According to r2SCAN meta-GGA, Sc8ZnGa2 (C2/m) has a bulk modulus of 66 GPa.
According to r2SCAN meta-GGA, AlCuSrGe2 (I-4m2, #119) has a states at the Fermi level of 0.30 per eV per atom.
According to r2SCAN+rVV10, antimony-121 Mössbauer spectra of Ca3SbP (C2/m, #12) has an isomer shift against InSb (Sb) of 1.55 mm/s, a quadrupole coupling (Sb) of -1.69 mm/s, a field gradient Vzz (Sb) of 3.85 ×10²¹ V/m² and a field gradient's asymmetry (Sb) of 0.91.
According to r2SCAN meta-GGA, CuPd3Mg2 (P-3m1, #164) has an interband ε2 (0.5 eV) of 71, an interband ε2 (0.75 eV) of 52, an interband ε2 (1 eV) of 34, an interband ε2 (1.25 eV) of 23, an interband ε2 (1.5 eV) of 19 and an interband ε2 (2 eV) of 13.
According to r2SCAN+rVV10, AgBaAs2 (Cmcm, #63) has an electrons per atom (filled shells, Ba 5p) of 6.0, a band centre from the Fermi level (filled shells, Ba 5p) of -13.54 eV, an electrons per atom (filled shells, Ag 4d) of 9.8, a band centre from the Fermi level (filled shells, Ag 4d) of -5.09 eV, an electrons per atom (filled shells, As 4s) of 1.8 and a band centre from the Fermi level (filled shells, As 4s) of -10.69 eV.
According to r2SCAN meta-GGA, Pt6MnZr (P4/mmm, #123) has a reflectance (450 nm) of 62 %, a reflectance (550 nm) of 61 %, a reflectance (633 nm) of 58 % and a reflectance (650 nm) of 58 %.
At the r2SCAN+U level, MoLaF6 (C2/m, #12) shows a quadrupole coupling size (Mo) of 3.79 MHz and a highest NQR line (Mo) of 1.08 MHz.
According to r2SCAN meta-GGA, GaIn3Zr12 (P4/mmm, #123) has a bulk modulus of 101 GPa.